First-principles data

Crystal & Symmetry & System & Method & Remark & Result \\
\hline
beta-silicon nitride & - & Os_Si defect, N↑ − N↓ equivalent to 2 μB at q = -4 and 1 μB at q = -5, higher-lying local minimum at q = -4 & HISS & one charge is never the lowest (negative U); an unsure charge correction; from an extrapolated curve; such barriers missed their lab check, and real ones can be far lower & Eb,n (classical, CC diagram, q = -4 before capture) 0.35 eV \\
rutile-type TiO2 with 1 Bi on the Ti sublattice and 1 F on the O sublattice per 8-formula-unit cell & - & stress-free Cm structure, most stable atomic arrangement found, ideal rutile cell setting (a ≤ b) & r2SCAN+rVV10 & not checked against measurements & unit cell parameter a 4.770 Å; length of lattice vector b 4.770 Å; length of lattice vector c 3.024 Å; formula-unit volume 34.30 Å³; largest absolute difference between a cell angle and 90° 4.5 ° \\
initially bare Ni(111), after adsorbing 4.8 S per nm² & - & removal of one surface atom as Ni(g), 0.62 nm² cell & r2SCAN+rVV10 & not checked against measurements; an upper bound; its electronic state is in doubt & removal energy at the easiest site found, with any ligands taken from the surface 6.04 eV \\
rhombohedral Pb2ZrTiO6 (PZT 50/50) & No. 160 & P_i defect & DD-RSH-CAM & a lower state may be missing; the guest may have taken a host atom's site; this method missed its lab check & (+3/-3) charge transition level above the VBM 3.26 eV; (+3/-3) charge transition level below the CBM 1.12 eV \\
amorphous oxide with a metal composition of In:Ga:Zn = 3:1:1 & - & Ga atom (with a share of the trapped electrons; neighbours O at 1.87, 1.91 and 1.95 Å; nearest metal In at 2.63 Å; 1.64 Å from the defect) at an O vacancy holding one H (charge -1; as H on metal; the missing O was bonded to 2 In and 2 Zn; nearest metals Ga at 1.6 Å, In at 1.6 Å, Zn at 2.1 Å, Ga at 3.2 Å and Zn at 3.4 Å) & r2SCAN & such values missed their lab check; a learned potential made the glass; it may ionize in a larger cell; metals trap two of the electrons, and in HSE06 such forms are almost never as stable as charge +1 & nuclear quadrupole coupling constant C_Q of ⁷¹Ga -18.5 MHz; η (EFG) 0.61 \\
a free-standing (001) film of 6 cation layers cut from polar orthorhombic (Pca21) HfO2 & - & polar axis c, with 1 HF taken up on each face per 26 Å² cell, faces named by its polarization as cut & PBEsol on r2SCAN+rVV10 geometries & not checked against measurements; the film left that phase as it relaxed, and what it became depends on the search; rough, as the bare film leaves this phase & average adsorption energy E_ads per HF molecule, referenced to the clean slab (negative if favourable) -2.034 eV \\
TaSi2 & P6222 & dissolved Pt, rich limits set by the pure elements or spontaneous vacancies, ignoring other compounds & r2SCAN & not checked against measurements & activation energy for interstitial diffusion at equilibrium under Ta-rich conditions, referenced to the most stable site 4.72 eV; activation energy for interstitial diffusion at equilibrium under Si-rich conditions, referenced to the most stable site 4.03 eV \\
2H-MoSe2 & P63/mmc & interstitial H & HSE06 & not checked against measurements & ZPL (h⁺ capture at q = 0) 0.92 eV; E_rel (h⁺ capture at q = 0) 0.38 eV; avg. phonon energy (h⁺ capture at q = 0) 42 meV; lower bound to the Huang-Rhys S factor for hole capture at a centre in charge state 0 9.0; classical barrier height Eb for nonradiative h⁺ capture at q = 0 0.20 eV; luminescence band maximum for radiative capture of a hole by the defect with charge 0 0.55 eV \\
zincblende Ge0.5Si0.5 & - & Mn_Ge defect & r2SCAN with HSE06 band edges & less sure for a partly filled d or f shell; this method missed its lab check & (0/-1) charge transition level above the VBM 0.57 eV; (0/-1) charge transition level below the CBM 0.52 eV \\
aqueous-phase [PO2(OH)2]− & - & tetrahedrally coordinated, S = 0 state & B3LYP-D4/C-PCM with 12 explicit outer waters & - & mean P–oxo bond distance 1.511 Å; mean P–OH bond distance 1.593 Å; average number of H-bonds donated to outer-shell waters 2; avg. no. of H-bonds accepted from outer H₂O 7 \\
gas-phase formation of SiH2ClNHN(CH3)2 and HCl from SiH2Cl2 and (CH3)2NNH2 by protonolysis & - & - & PBE0-D3(BJ)//ωB97X-D3(BJ) & - & enthalpy of reaction at 298 K 24.0 kJ/mol \\
cubic CoAl (cobalt aluminide) & No. 221 & isolated 0.8 nm thick (110) slab, 4 ML, T = 300 K, I ∥ [1-10] & r2SCAN on rescaled PBEsol geometries & not checked against measurements & width-normalised Sharvin conductance GSh/W 6.10 G₀/nm; conductance per unit cross-section in the ballistic limit 0.593 ×10¹⁵ S/m²; ballistic G/A as a fraction of the bulk value 1.56; relative conductivity σ/σ_bulk (constant-τ approximation, same τ for both) 1.13 \\